Computed values

| Compound | Space group | System | Functional | Remark | Result | experimental value |
|---|---|---|---|---|---|---|
| ScHf3N2S2 | P3m1 | - | r2SCAN | - | density 9.753 g cm⁻³; mean nearest-neighbour distance 2.345 Å; cell parameter a 3.341 Å; c lattice constant 11.84 Å; mean bond length between the N site and its 6 nearest neighbours 2.255 Å | - |
| Sn3TeSe5 | R3 | - | rVV10 | - | density 5.795 g cm⁻³; mean nearest-neighbour distance 2.806 Å; cell parameter a 6.931 Å; c lattice constant 18.15 Å; average bond length from Se to its 3 closest atoms 2.802 Å; average bond length from Te to its 3 closest atoms 2.992 Å | - |
| KSbO2 | C2/c | - | r2SCAN | - | density 4.249 g cm⁻³; mean nearest-neighbour distance 2.145 Å; cell parameter a 7.877 Å; b 8.328 Å; c lattice constant 5.598 Å; angle β between the conventional lattice vectors a and c 124.8 deg | - |
| Hf4AuC2P | P-6m2 | - | r2SCAN | - | density 12.71 g cm⁻³; mean nearest-neighbour distance 2.428 Å; cell parameter a 3.361 Å; c lattice constant 12.90 Å; mean bond length between the Hf site and its 3 nearest neighbours 2.317 Å | - |
| A15 V3Pb | - | - | r2SCAN | - | density 9.617 g cm⁻³; mean nearest-neighbour distance 2.569 Å; cell parameter a 4.991 Å; mean bond length between the Pb site and its 12 nearest neighbours 2.790 Å | a = 4.937 Å (A15) |
| RuPdNi2Ge2 | P4mm | - | r2SCAN | - | density 9.899 g cm⁻³; mean nearest-neighbour distance 2.394 Å; cell parameter a 3.558 Å; c lattice constant 6.229 Å; mean bond length between the Ru site and its 13 nearest neighbours 2.814 Å | - |
| MgRuPtAl | F-43m | - | r2SCAN | - | density 10.22 g cm⁻³; mean nearest-neighbour distance 2.637 Å; cell parameter a 6.089 Å; mean bond length between the Ru site and its 8 nearest neighbours 2.637 Å | - |
| In4AuCu | I422 | - | r2SCAN | - | density 9.532 g cm⁻³; mean nearest-neighbour distance 2.839 Å; cell parameter a 6.801 Å; c lattice constant 5.423 Å; mean bond length between the In site and its 15 nearest neighbours 3.296 Å | - |
| ZrGe3Si2N8 | R-3m | - | r2SCAN | - | density 5.630 g cm⁻³; mean nearest-neighbour distance 1.869 Å; cell parameter a 5.847 Å; c lattice constant 14.27 Å; mean bond length between the Zr site and its 6 nearest neighbours 2.125 Å | - |
| ordered Zn0.25Cd0.75CN2 | R-3m | - | r2SCAN | - | density 4.637 g cm⁻³; mean nearest-neighbour distance 1.498 Å; cell parameter a 6.961 Å; c lattice constant 14.41 Å; average bond length from Cd to its 6 closest atoms 2.366 Å; average bond length from Zn to its 6 closest atoms 2.221 Å | - |
| ordered Cd0.4Zn0.6S0.6Se0.4 | R3m | - | r2SCAN | - | density 4.872 g cm⁻³; mean nearest-neighbour distance 2.422 Å; cell parameter a 3.991 Å; c lattice constant 50.05 Å; mean bond length between the Cd site and its 4 nearest neighbours 2.570 Å | - |
| B2 CoGa | Pm-3m | -1% uniaxial strain along [001] | r2SCAN | - | density 9.309 g cm⁻³; mean nearest-neighbour distance 2.461 Å; smallest first-neighbour distance of gallium 2.461 Å; longest Ga bond length in the first coordination shell 2.461 Å; ⟨ε_⊥⟩ 0.381 % | - |
| TiZn2 | P-62m | - | r2SCAN | - | density 6.696 g cm⁻³; mean nearest-neighbour distance 2.585 Å; cell parameter a 7.137 Å; c lattice constant 3.013 Å; mean bond length between the Ti site and its 11 nearest neighbours 2.786 Å | - |
| CoNi3Mn4 | Im-3m | - | r2SCAN | - | density 7.706 g cm⁻³; mean nearest-neighbour distance 2.515 Å; cell parameter a 5.809 Å; average bond length from Ni to its 8 closest atoms 2.515 Å; average bond length from Co to its 8 closest atoms 2.515 Å | - |
| CdSe | R3m | - | r2SCAN | - | density 5.507 g cm⁻³; mean nearest-neighbour distance 2.656 Å; cell parameter a 4.339 Å; c lattice constant 42.48 Å; mean bond length between the Se site and its 4 nearest neighbours 2.656 Å | CdSe (P63mc): density 5.66 g/cm³ |
| FrScS2 | P63/mmc | - | r2SCAN | - | density 5.158 g cm⁻³; mean nearest-neighbour distance 2.854 Å; cell parameter a 3.906 Å; c lattice constant 16.18 Å; mean bond length between the S site and its 3 nearest neighbours 2.639 Å | - |
| BiSb3P4Te4 | P1 | - | r²SCAN+D3(BJ) | - | density 5.281 g cm⁻³; mean nearest-neighbour distance 2.443 Å; cell parameter a 6.666 Å; b 7.742 Å; c lattice constant 8.489 Å; d_avg (Te site to first-shell neighbours) 2.517 Å | - |
| Ti2AgNiAl2 | P-6m2 | - | r2SCAN | - | density 5.790 g cm⁻³; mean nearest-neighbour distance 2.552 Å; cell parameter a 4.350 Å; c lattice constant 5.534 Å; mean bond length between the Ag site and its 11 nearest neighbours 2.770 Å | - |
| BaMnNiSbAs | C2221 | - | PBEsol | - | density 6.819 g cm⁻³; mean nearest-neighbour distance 2.618 Å; cell parameter a 6.188 Å; b 12.01 Å; c lattice constant 5.868 Å; average bond length from As to its 4 closest atoms 2.379 Å | - |
| Rh3Hg2Sb | P-3m1 | - | r2SCAN | - | density 13.64 g cm⁻³; mean nearest-neighbour distance 2.746 Å; cell parameter a 4.558 Å; c lattice constant 5.628 Å; mean bond length between the Hg site and its 14 nearest neighbours 2.985 Å | - |
| Sb3AlN3P | P3m1 | - | r2SCAN | doubtful: two programs disagree under PBEsol | density 4.607 g cm⁻³; mean nearest-neighbour distance 2.163 Å; cell parameter a 3.332 Å; c lattice constant 17.44 Å | - |
| CuSnAsTe | R3m | - | r2SCAN | - | density 5.879 g cm⁻³; mean nearest-neighbour distance 2.499 Å; cell parameter a 4.257 Å; c lattice constant 20.78 Å; mean bond length between the Sn site and its 4 nearest neighbours 2.720 Å | - |
| Cs3BO3 | P63/m | - | r2SCAN | - | density 3.656 g cm⁻³; mean nearest-neighbour distance 2.049 Å; cell parameter a 10.59 Å; c lattice constant 4.276 Å; mean bond length between the Cs site and its 3 nearest neighbours 2.981 Å | - |
| LaInS2 | Amm2 | - | PBEsol | - | density 5.764 g cm⁻³; mean nearest-neighbour distance 2.723 Å; cell parameter a 4.270 Å; b 3.954 Å; c lattice constant 10.85 Å; d_avg (S site to first-shell neighbours) 2.921 Å | - |
| ordered Sc0.2In0.6Ga0.2N | R3m | - | HSE06 | - | density 6.084 g cm⁻³; mean nearest-neighbour distance 2.079 Å; cell parameter a 3.444 Å; c lattice constant 42.19 Å; mean bond length between the Ga site and its 4 nearest neighbours 2.041 Å | - |
| ordered MgS0.25Te0.75 | R3m | - | r2SCAN | - | density 3.453 g cm⁻³; mean nearest-neighbour distance 2.661 Å; cell parameter a 4.423 Å; c lattice constant 43.60 Å; mean bond length between the Mg site and its 4 nearest neighbours 2.719 Å | - |
| CrNiO3 | R-3 | - | r2SCAN | - | density 5.617 g cm⁻³; mean nearest-neighbour distance 1.877 Å; cell parameter a 4.888 Å; c lattice constant 13.60 Å; mean bond length between the Cr site and its 6 nearest neighbours 1.920 Å | - |
| VFe3Se4 | P-43m | - | PBEsol | - | density 5.492 g cm⁻³; mean nearest-neighbour distance 2.378 Å; cell parameter a 5.446 Å; mean bond length between the Fe site and its 4 nearest neighbours 2.374 Å | - |
| Ga4Al2BSb7 | R3m | - | r2SCAN | - | density 5.157 g cm⁻³; mean nearest-neighbour distance 2.576 Å; cell parameter a 4.265 Å; c lattice constant 73.35 Å; d_avg (Sb site to first-shell neighbours) 2.614 Å | - |
| Hf3Sn | Pm-3m | - | r2SCAN | - | density 12.62 g cm⁻³; mean nearest-neighbour distance 3.122 Å; cell parameter a 4.416 Å; mean bond length between the Hf site and its 12 nearest neighbours 3.122 Å | - |
| In2Al4AsSb5 | P3m1 | - | r2SCAN | - | density 4.690 g cm⁻³; mean nearest-neighbour distance 2.649 Å; cell parameter a 4.398 Å; c lattice constant 21.59 Å; mean bond length between the In site and its 4 nearest neighbours 2.778 Å | - |
| YAlSbAsO8 | I-4m2 | - | r2SCAN | - | density 5.013 g cm⁻³; mean nearest-neighbour distance 1.825 Å; cell parameter a 6.662 Å; c lattice constant 6.577 Å; mean bond length between the Al site and its 4 nearest neighbours 1.944 Å | - |